DFT results

Q: What does r2SCAN give for Zr5RuSb3 (P63/mcm) (remark: metallic, and in good metals electrons carry most of the heat)?
A: The B/G is 2.98, the speed of longitudinal sound waves is 4.63 km/s, the transverse elastic wave velocity v_t is 2.23 km/s, the average sound speed v_avg is 2.51 km/s, the Debye temperature θ_D is 269 K and the κ_min is 0.66 W/mK.

Task: estimate the r²SCAN+rVV10 result for C15H12S4 (P21212).
Answer: B/G 2.44, speed of longitudinal sound waves 3.41 km/s, transverse elastic wave velocity v_t 1.76 km/s, average sound speed v_avg 1.97 km/s, Debye temperature θ_D 264 K and κ_min 0.78 W/mK

Q: What does r²SCAN+rVV10 give for C3H6O2 (P21/c)?
A: The B/G is 2.39, the speed of longitudinal sound waves is 3.64 km/s, the transverse elastic wave velocity v_t is 1.89 km/s, the average sound speed v_avg is 2.11 km/s, the Debye temperature θ_D is 312 K and the κ_min is 1.0 W/mK.

Q: What does r2SCAN give for La2ScRhPd2Sn3 (Amm2) (remark: metallic, and in good metals electrons carry most of the heat)?
A: The B/G is 2.61, the speed of longitudinal sound waves is 4.22 km/s, the transverse elastic wave velocity v_t is 2.12 km/s, the average sound speed v_avg is 2.38 km/s, the Debye temperature θ_D is 251 K and the κ_min is 0.59 W/mK.

Task: estimate the r²SCAN+rVV10 result for HfVTe4 (P2/m) (remark: metallic, and in good metals electrons carry most of the heat).
Answer: B/G 1.67, speed of longitudinal sound waves 2.85 km/s, transverse elastic wave velocity v_t 1.64 km/s, average sound speed v_avg 1.82 km/s, Debye temperature θ_D 178 K and κ_min 0.37 W/mK

Task: estimate the r2SCAN result for ordered Hf0.25Zr0.75W2 (R3m) (remark: metallic, and in good metals electrons carry most of the heat).
Answer: B/G 2.37, speed of longitudinal sound waves 4.93 km/s, transverse elastic wave velocity v_t 2.56 km/s, average sound speed v_avg 2.87 km/s, Debye temperature θ_D 323 K and κ_min 0.80 W/mK

Q: What does r²SCAN+U give for ZnMnWO6 (P42nm)?
A: The B/G is 2.20, the speed of longitudinal sound waves is 6.91 km/s, the transverse elastic wave velocity v_t is 3.68 km/s, the average sound speed v_avg is 4.11 km/s, the Debye temperature θ_D is 561 K and the κ_min is 1.7 W/mK.

Q: What does r2SCAN give for Ca2ZnAl (Fm-3m) (remark: metallic, and in good metals electrons carry most of the heat)?
A: The B/G is 1.61, the speed of longitudinal sound waves is 4.96 km/s, the transverse elastic wave velocity v_t is 2.89 km/s, the average sound speed v_avg is 3.21 km/s, the Debye temperature θ_D is 326 K and the κ_min is 0.69 W/mK.

Task: estimate the r2SCAN result for Rh5ZnAl4 (P4/mmm) (remark: metallic, and in good metals electrons carry most of the heat).
Answer: B/G 1.82, speed of longitudinal sound waves 6.51 km/s, transverse elastic wave velocity v_t 3.67 km/s, average sound speed v_avg 4.08 km/s, Debye temperature θ_D 514 K and κ_min 1.4 W/mK

Task: estimate the r²SCAN+rVV10 result for C22H16Cd2N6O8 (P-1).
Answer: B/G 2.07, speed of longitudinal sound waves 4.10 km/s, transverse elastic wave velocity v_t 2.22 km/s, average sound speed v_avg 2.48 km/s, Debye temperature θ_D 339 K and κ_min 1.0 W/mK

Task: estimate the r2SCAN result for Sc2Mg3In (Fmmm) (remark: metallic, and in good metals electrons carry most of the heat).
Answer: B/G 1.42, speed of longitudinal sound waves 5.58 km/s, transverse elastic wave velocity v_t 3.36 km/s, average sound speed v_avg 3.71 km/s, Debye temperature θ_D 390 K and κ_min 0.85 W/mK

Q: What does r2SCAN give for Sr8CuGa2 (C2/m) (remark: metallic, and in good metals electrons carry most of the heat)?
A: The B/G is 1.64, the speed of longitudinal sound waves is 3.03 km/s, the transverse elastic wave velocity v_t is 1.76 km/s, the average sound speed v_avg is 1.95 km/s, the Debye temperature θ_D is 173 K and the κ_min is 0.32 W/mK.

Task: estimate the r²SCAN+rVV10 result for (NH4)2TiP4O13 (P-1).
Answer: B/G 1.39, speed of longitudinal sound waves 5.06 km/s, transverse elastic wave velocity v_t 3.07 km/s, average sound speed v_avg 3.39 km/s, Debye temperature θ_D 464 K and κ_min 1.3 W/mK

Q: What does r2SCAN give for LaFeSn (P4/nmm) (remark: metallic, and in good metals electrons carry most of the heat)?
A: The B/G is 2.00, the speed of longitudinal sound waves is 3.86 km/s, the transverse elastic wave velocity v_t is 2.12 km/s, the average sound speed v_avg is 2.36 km/s, the Debye temperature θ_D is 239 K and the κ_min is 0.52 W/mK.

Task: estimate the r2SCAN result for pabstite (BaSnSi3O9).
Answer: B/G 2.16, speed of longitudinal sound waves 6.83 km/s, transverse elastic wave velocity v_t 3.65 km/s, average sound speed v_avg 4.08 km/s, Debye temperature θ_D 505 K and κ_min 1.4 W/mK

Task: estimate the r2SCAN result for La5AuGa4 (P4/mmm) (remark: metallic, and in good metals electrons carry most of the heat).
Answer: B/G 2.31, speed of longitudinal sound waves 3.56 km/s, transverse elastic wave velocity v_t 1.87 km/s, average sound speed v_avg 2.09 km/s, Debye temperature θ_D 208 K and κ_min 0.45 W/mK